DFT results

second transition state for Zn–Se bond cleavage in Zn(OH)(H$_{2}$O)$_{2}$-SeH (ZnSe cluster model) by HBr in aqueous solution, 3 further explicit waters, etchant at 1 mol/L, its parts already together, a path on which the metal first binds the new group; at this point: Zn-Se breaks | B3LYP-D4/C-PCM | Zn(central)–Se(leaving) bond length: 3.212 Å | absolute value of the imaginary frequency: 61 cm⁻¹